First-principles data

crystal  symmetry  functional  mean Lu–neighbor distance (2 nearest neighbors) [Å]
orthorhombic La2Lu4IrTe2  Amm2  PBEsol  3.035